Calculated properties

Formula; Case; Theory; Remark; Result
amorphous Si3N4 surface with 4.3 NH2 nm⁻² and 4.3 NH nm⁻²; "reaction N-H* + HfCl4 → N-HfCl3* + HCl at a full inhibitor layer of butylamine (bound by BuNH2 → C4H11N*; 1.7 per nm²), less one molecule per cell,, 1.16 nm² supercell, gas pressure 10 Pa"; transition-state theory on HSE06-D3(BJ)//r2SCAN+rVV10; "not checked against measurements; from a constrained structure, not a true saddle; its edge-sharing tetrahedra may be unusually reactive; one patch of a glass that a learned potential made; the products lie above the transition state; the slab has a lower form; with estimated vibrations"; "log10 of the net rate per site in s⁻¹ at 150 °C, ignoring competing reactions -4.3; log10 of the net rate per site in s⁻¹ at 250 °C, ignoring competing reactions -0.3; log10 of the net rate per site in s⁻¹ at 350 °C, ignoring competing reactions 2.4"
amorphous SiO2 with 4.1 OH per 100 Å² of surface; "reaction [C6H4N3]* + MoO2Cl2 → Cl* + [C6H4N3]MoO2Cl at a full inhibitor layer of benzotriazole (bound by benzotriazole + OH* → C6H4N3* + H2O; 2.1 per nm²), less one molecule per cell,, 1.45 nm² supercell, gas pressure 10 Pa"; transition-state theory on r2SCAN+rVV10; "not checked against measurements; an unconfirmed saddle; one patch of a glass that a learned potential made; the reference layer relaxed to a lower form; the separated products may be too high; the slab has a lower form; with estimated vibrations"; "log10 of the net rate per site in s⁻¹ at 250 °C, ignoring competing reactions -7.3; log10 of the net rate per site in s⁻¹ at 400 °C, ignoring competing reactions -5.8; log10 of the net rate per site in s⁻¹ at 550 °C, ignoring competing reactions -4.8"
AlN(0001) with 75% of the surface Al atoms bearing NH2 and 25% bearing NH3; reaction NH2* + aniline → NHPh* + NH3, 1.00 nm² supercell, gas pressure 10 Pa; transition-state theory on r2SCAN+rVV10; "this method missed its lab check on sticking probabilities; a higher saddle may lie on the way; other bonds change too; the polar slab has an unscreened field; the saddle may be that of another motion"; "log10 of the net rate per site in s⁻¹ at 150 °C, ignoring competing reactions -16.5; log10 of the net rate per site in s⁻¹ at 250 °C, ignoring competing reactions -13.4; log10 of the net rate per site in s⁻¹ at 350 °C, ignoring competing reactions -11.3; log10 of the net rate per site in s⁻¹ at 450 °C, ignoring competing reactions -9.8"
amorphous TiO2 with 4.1 OH per 100 Å² of surface; "reaction C5H7O2* + H2 → Hacac + H* at a full inhibitor layer of acetylacetone (enol) (bound by Hacac + OH* → C5H7O2* + H2O; 2.0 per nm²), 1.46 nm² supercell, gas pressure 10 Pa"; transition-state theory on rev-vdW-DF2//r2SCAN+rVV10; "r2SCAN+rVV10 missed its lab check on layers' densities and losses; one patch of a glass that a learned potential made; the loss may only thin the layer"; "log10 of the net rate per site in s⁻¹ at 150 °C, ignoring competing reactions -17.0; log10 of the net rate per site in s⁻¹ at 250 °C, ignoring competing reactions -12.3; log10 of the net rate per site in s⁻¹ at 350 °C, ignoring competing reactions -9.6; log10 of the net rate per site in s⁻¹ at 450 °C, ignoring competing reactions -7.7"
amorphous Al2O3 with 7.2 OH per nm²; "reaction O-H* + Hf(NMe2)4 → O-Hf(NMe2)3* + HNMe2 (Hf(NMe2)4 = tetrakis(dimethylamido)hafnium) at a full inhibitor layer of (dimethylamino)trimethylsilane (bound by SiMe3(NMe2) + H* → SiC3H9* + C2H7N; 2.7 per nm²), less one molecule per cell,, 1.11 nm² cell, gas at 10 Pa"; transition-state theory on HSE06-D3(BJ)//r2SCAN+rVV10; "not checked against measurements; one patch of a glass that a learned potential made; the slab has a lower form; with estimated vibrations"; "log10 of the net rate per site in s⁻¹ at 150 °C, ignoring competing reactions 2.4; log10 of the net rate per site in s⁻¹ at 250 °C, ignoring competing reactions 0.7; log10 of the net rate per site in s⁻¹ at 350 °C, ignoring competing reactions -0.5"
bare W(110); "reaction Mo(cht)(CO)3 → C10H7MoO3* + H* (by C-H scission; Mo(cht)(CO)3 = tricarbonyl(cycloheptatriene)molybdenum) at a full inhibitor layer of aniline (bound by aniline → C6H6N* + ½ H2; 2.0 per nm²), less one molecule per cell,, 1.48 nm² cell, gas at 10 Pa"; transition-state theory on r2SCAN+rVV10; "not checked against measurements; with estimated vibrations"; "log10 of the net rate per site in s⁻¹ at 150 °C, ignoring competing reactions 4.2; log10 of the net rate per site in s⁻¹ at 250 °C, ignoring competing reactions 4.1; log10 of the net rate per site in s⁻¹ at 350 °C, ignoring competing reactions 4.1"
amorphous Ta2O5 with 4.7 OH per 100 Å² of surface; reaction O-H* + Ru(acac)2(CO)2 → O-Ru(acac)(CO)2* + Hacac (Ru(acac)2(CO)2 = bis(acetylacetonato)dicarbonylruthenium), 1.27 nm² supercell, gas pressure 10 Pa; transition-state theory on ωB97M-V//r2SCAN+rVV10; "r2SCAN+rVV10 missed its lab check on sticking probabilities; crowded by its periodic images; one patch of a glass that a learned potential made; the saddle may be that of another motion; the slab has a lower form"; "log10 of the net rate per site in s⁻¹ at 150 °C, ignoring competing reactions -3.1; log10 of the net rate per site in s⁻¹ at 250 °C, ignoring competing reactions -0.7; log10 of the net rate per site in s⁻¹ at 350 °C, ignoring competing reactions -1.2; log10 of the net rate per site in s⁻¹ at 450 °C, ignoring competing reactions -1.6"
bare Ru(0001) surface; reaction Ta(NtBu)(NMe2)3 → Ta(NMe2)3* + NtBu* (Ta(NtBu)(NMe2)3 = (tert-butylimido)tris(dimethylamido)tantalum), 1.01 nm² supercell, gas pressure 10 Pa; transition-state theory on r2SCAN+rVV10; "this method missed its lab check on sticking probabilities; crowded by its periodic images; the product can fall back, so it assumes a further step that takes 1 s; with estimated vibrations"; "log10 of the net rate per site in s⁻¹ at 150 °C, ignoring competing reactions -1.0; log10 of the net rate per site in s⁻¹ at 250 °C, ignoring competing reactions -0.6; log10 of the net rate per site in s⁻¹ at 350 °C, ignoring competing reactions -0.3; log10 of the net rate per site in s⁻¹ at 450 °C, ignoring competing reactions -0.2"
hydroxylated monoclinic ZrO2 (-111) surface with a bridging OH density of 4.5 nm⁻²; reaction SiMe3(NMe2) → SiMe3* + NMe2* (SiMe3(NMe2) = (dimethylamino)trimethylsilane), 1.33 nm² supercell, gas pressure 10 Pa; transition-state theory on ωB97M-V//r2SCAN+rVV10; "r2SCAN+rVV10 missed its lab check on sticking probabilities; includes a rearrangement of the surface; the product can fall back, so it assumes a further step that takes 1 s; the saddle may be that of another motion; with estimated vibrations"; "log10 of the net rate per site in s⁻¹ at 150 °C, ignoring competing reactions -6.4; log10 of the net rate per site in s⁻¹ at 250 °C, ignoring competing reactions -8.1; log10 of the net rate per site in s⁻¹ at 350 °C, ignoring competing reactions -9.4; log10 of the net rate per site in s⁻¹ at 450 °C, ignoring competing reactions -10.3"
pristine Si0.5Ge0.5(100) with tilted dimers in a p(2×2) arrangement; reaction GeCl4 → GeCl3* + Cl*, 1.22 nm² supercell, gas pressure 10 Pa; transition-state theory on r2SCAN+rVV10; "this method missed its lab check on sticking probabilities; a lower path may exist; one random arrangement of the alloy"; "log10 of the net rate per site in s⁻¹ at 150 °C, ignoring competing reactions 3.2; log10 of the net rate per site in s⁻¹ at 250 °C, ignoring competing reactions 2.7; log10 of the net rate per site in s⁻¹ at 350 °C, ignoring competing reactions 2.4; log10 of the net rate per site in s⁻¹ at 450 °C, ignoring competing reactions 2.2"
clean TiN(100); "reaction SiMe3(NHSiMe3) → C6H18NSi2* + H* (by C-H scission, with the H going to the surface's N; SiMe3(NHSiMe3) = hexamethyldisilazane), 1.16 nm² supercell, gas pressure 10 Pa"; transition-state theory on rev-vdW-DF2//r2SCAN+rVV10; "this method missed its lab check on sticking probabilities; the product can fall back, so it assumes a further step that takes 1 s; with estimated vibrations"; "log10 of the net rate per site in s⁻¹ at 150 °C, ignoring competing reactions -15.4; log10 of the net rate per site in s⁻¹ at 250 °C, ignoring competing reactions -15.1; log10 of the net rate per site in s⁻¹ at 350 °C, ignoring competing reactions -14.8; log10 of the net rate per site in s⁻¹ at 450 °C, ignoring competing reactions -14.6"
MoF6 → MoF5* + F* product state on amorphous HfO2 with 6.7 OH/nm² (relaxed, with one surface O detached and bound to Mo); reaction MoOF5* + H2 → MoHOF4* + HF, 1.19 nm² supercell, gas pressure 10 Pa; transition-state theory on r2SCAN+rVV10; "not checked against measurements; a higher saddle may lie on the way; an unconfirmed saddle; one patch of a glass that a learned potential made; the precursor's own reaction is doubtful; with estimated vibrations"; "log10 of the net rate per site in s⁻¹ at 150 °C, ignoring competing reactions -13.6; log10 of the net rate per site in s⁻¹ at 250 °C, ignoring competing reactions -10.2; log10 of the net rate per site in s⁻¹ at 350 °C, ignoring competing reactions -7.8; log10 of the net rate per site in s⁻¹ at 450 °C, ignoring competing reactions -6.2"
bare Mo(110); reaction TiCl4 → TiCl2* + Cl* + Cl* (in which further bonds part too), 1.12 nm² cell, gas at 10 Pa; transition-state theory on r2SCAN+rVV10; "this method missed its lab check on sticking probabilities; a higher saddle may lie on the way; an unconfirmed saddle; other bonds change too; the adsorbed molecule has a nearly broken bond; the product can fall back, so it assumes a further step that takes 1 s; the saddle may be that of another motion; with estimated vibrations"; "log10 of the net rate per site in s⁻¹ at 150 °C, ignoring competing reactions 0.9; log10 of the net rate per site in s⁻¹ at 250 °C, ignoring competing reactions 0.6; log10 of the net rate per site in s⁻¹ at 350 °C, ignoring competing reactions 0.4; log10 of the net rate per site in s⁻¹ at 450 °C, ignoring competing reactions 0.2"
bare Cu(111) surface; reaction FC6H4NH2 → C6H5FN* + H* (by C-H scission), 0.88 nm² supercell, gas pressure 10 Pa; transition-state theory on optB88-vdW//r2SCAN+rVV10; "r2SCAN+rVV10 missed its lab check on sticking probabilities; assumes that the H is carried off"; "log10 of the net rate per site in s⁻¹ at 150 °C, ignoring competing reactions -6.7; log10 of the net rate per site in s⁻¹ at 250 °C, ignoring competing reactions -5.6; log10 of the net rate per site in s⁻¹ at 350 °C, ignoring competing reactions -4.7; log10 of the net rate per site in s⁻¹ at 450 °C, ignoring competing reactions -4.1"